gaseous WO2H(OiPr)⁺, doublet, cation of: hydrido(isopropoxo)dioxotungsten
functional: ωB97X-D3(BJ)
largest angle subtended at W by two O atoms: 112 °

gaseous WO2H(OiPr), name: hydrido(isopropoxo)dioxotungsten
functional: ωB97X-D3(BJ)
largest angle subtended at W by two O atoms: 114 °